DFT results

[r²SCAN+rVV10] SiHMe3 adsorbed on bare TiN(100), coverage 0.86 per nm², intact (remark: this method missed its lab check): adsorption energy E_ads (negative = exothermic) = -0.73 eV
[LAK on r²SCAN geometries] amorphous oxide with a metal composition of In:Ga:Zn = 1:3:6, In atom (neighbours O at 2.09, 2.13, 2.14, 2.23 and 2.26 Å; nearest metal Zn at 3.26 Å; 2.48 Å from the defect) at an O vacancy (charge +1; the missing O was bonded to 1 In, 2 Ga and 1 Zn; nearest metals Ga at 1.7 Å, Zn at 1.9 Å, In at 2.5 Å, Ga at 2.7 Å and Ga at 3.0 Å) (remark: a learned potential made the glass; it may ionize in a larger cell; this form is never the stable one in HSE06): atomic s spin population ρs in the PAW sphere = 0.013 electrons, p component of the local spin magnetization in the PAW sphere = -0.001 electrons, net spin of d character in the atom's projector augmented-wave sphere = 0.002 electrons
[DFT (PBEsol)] Ru in P63/mmc, no. 194, H interstitial at a prismatic ⟨a⟩ edge dislocation, Burgers vector 1/3⟨11-20⟩, line along [0001], glide plane (1-100), one defect per 8.5 Å of line: dNN(H) at the dislocation core = 1.87 angstrom, Löwdin atomic charge of H at the dislocation core = -0.13 e, distance of the lowest-energy site from the dislocation core centre = 2.5 angstrom, Voronoi excess volume of its most favourable core site before segregation = 10.7 %
[r2SCAN meta-GGA] amorphous oxide with a metal composition of In:Ga:Zn = 4:2:3, O atom (bonded to 1 In, 1 Ga and 1 Zn; 3.35 Å from the defect) at interstitial H (charge -1; as H on metal; nearest metals Zn at 1.6 Å, Zn at 2.0 Å, Ga at 2.5 Å, In at 3.2 Å and In at 3.2 Å) (remark: not checked against measurements; a learned potential made the glass; usually not the lowest form at this charge; without the cell's charged background, about 0.2 eV higher per unit of positive charge; with the core hole its sign may differ): initial-state O 1s core-level binding energy shift relative to the O average in the defect-free film = -0.12 eV, initial-state oxygen 1s core-electron binding energy minus that of the same atom without the defect = 0.01 eV
[LAK on r²SCAN geometries] amorphous Ga-Zn mixed oxide with a molar Ga-to-Zn ratio of 1:2, Zn atom (neighbours O at 1.94, 1.95, 1.96 and 1.97 Å; nearest metal Ga at 2.95 Å; 5.21 Å from the defect) at an O vacancy holding one H (charge 0; as H on metal; the missing O was bonded to 1 Ga and 3 Zn; nearest metals Ga at 2.0 Å, Zn at 2.0 Å, Zn at 2.3 Å, Zn at 2.6 Å and Ga at 3.5 Å) (remark: a learned potential made the glass; this form is never the stable one in HSE06): atomic s spin population ρs in the PAW sphere = 0.004 electrons, p component of the local spin magnetization in the PAW sphere = 0.004 electrons, net spin of d character in the atom's projector augmented-wave sphere = 0.002 electrons
[PBEsol on HSE06 geometries] low quartz (SiO2), complex formed by F on the O site and Al on the Si site, charge +1, spin 1/2, about C1 symmetry, nucleus: F with 1 Si at 1.68 Å and 1 Al at 1.81 Å, part of the defect, 2.77 Å from the atom with the most spin (remark: HSE06, which gave the structure, may spread the hole too far; in a test radical the isotropic part was over 25% off the all-electron value): isotropic part of the fluorine-19 hyperfine coupling = -7.87 MHz, ¹⁹F dipolar hyperfine coupling T (A∥ = A_iso + 2T) = 1.04 MHz
[r2SCAN meta-GGA] amorphous Al2O3/bixbyite In2O3(001) heterostructure containing a near-interface N_O center with extra H, 7.2 Å into the bixbyite In2O3 from interface 1 (remark: one site in one model; not checked against measurements): E_bind of H (isolated-atom reference, positive = stable against loss of the atom), same charge 0 with and without the atom = 4.19 eV, energy cost of removing the bound H as a free atom with EF at mid-gap of bixbyite-phase In2O3 = 4.19 eV, H binding energy Eb (free-atom reference, positive if bound, EF at the bixbyite In2O3 CBM) = 3.82 eV
[B2GP-PLYP-D3(BJ)//ωB97X-D3(BJ)] gas-phase ion-pair formation e⁻ + NbEtF4 → NbF4⁻ + C2H5⁺ + e⁻ (remark: not checked against measurements): 0 K thermochemical threshold energy = 8.74 eV
[HSE06-D3(BJ)//r²SCAN+rVV10] H-covered Si(001)-2×1, reaction SnH4(g) + H* → SnH3* + H2(g) (exchange with a surface group; the two bonds swap partners) at a surface Ge atom next to Ge, 2.36 nm² cell (remark: not checked against measurements): energy barrier measured from the adsorbed state = 1.80 eV, ETS − E(separated reactants) = 1.44 eV, Eb,rev referenced to the adsorbed products = 2.28 eV, Ea,overall incl. desorption (largest energy increase from any state to a later one) = 1.80 eV
[ωB97X-D3(BJ)] gaseous MgMe(OH), name: hydroxo(methyl)magnesium: R_Mg–C = 2.073 angstrom, R_Mg–O = 1.770 angstrom, θ(C–Mg–O) = 180 deg
[r2SCAN meta-GGA] O-vacancy defect near the interface of an amorphous HfO2 film on amorphous InGaZnO4, 5.1 Å into the amorphous InGaZnO4 from interface 1, at a site bonded to 2 Ga + 1 In + 1 Zn, Fermi level at the VBM of amorphous InGaZnO4, against O2 molecules (remark: one site in one model; not checked against measurements): formation energy of the +1 charge state = 2.93 eV, formation energy of the 0 charge state = 4.27 eV
[DD-RSH-CAM] B-Ta2O5, Fe interstitial (remark: a lower state may be missing; this method missed its lab check on levels): FWHM at room temperature of the luminescence from hole capture by a centre of charge +2 = 0.73 eV
[HSE06 hybrid DFT] wurtzite AlN with 8.33% Mg and 8.33% Hf on the cation sublattice, stress-free, one quasi-random Al40Mg4Hf4N48 cell, single domain (remark: not checked against measurements): piezoelectric tensor component e33 = 1.92 C m⁻², piezoelectric tensor component e31 = -0.66 C m⁻², piezoelectric tensor component e15 = -0.31 C m⁻², effective piezoelectric stress coefficient e31,f of a clamped film = -1.41 C m⁻²
[r2SCAN meta-GGA] InP in F-43m, cleavage through a sheet of interstitial H in the (110) plane, 8.11 H per nm² or 2 per primitive cell of the plane, neutral cell, cut between atomic planes 2.09 Å apart, with In and P outermost on both sides (remark: not checked against measurements; the guests' form in the crystal is probably only metastable): change in relaxed work of separation per H atom (bulk-to-surface segregation energy, negative if embrittling) = -0.72 eV, relative change in relaxed work of separation with respect to the pure crystal = -64.6 %, ideal work of separation to form two relaxed surfaces = 0.508 J m⁻²
[r²SCAN+rVV10] clean amorphous HfO2 surface, etch step CF3I(g) → CF3 (on 1 Hf and 1 O) + I (on 1 Hf) (CF3I breaking its C-I bond), 1.19 nm² cell (remark: not checked against measurements; one patch of a glass that a learned potential made): energy barrier from the adsorbed state = 1.74 eV, ETS − E_separated reactants = 0.80 eV, reverse barrier = 3.03 eV
[DD-RSH-CAM] normal spinel MgAl2O4, As on the Mg site: shortest As–O bond length, q = +3 = 1.69 angstrom, distance of the As atom from the lattice site, charge +3 = 0.01 angstrom, shortest As–O bond length, q = +1 = 1.98 angstrom, distance of the As atom from the lattice site, charge +1 = 0.00 angstrom, shortest As–O bond length, q = 0 = 1.97 angstrom, distance of the As atom from the lattice site, charge 0 = 0.49 angstrom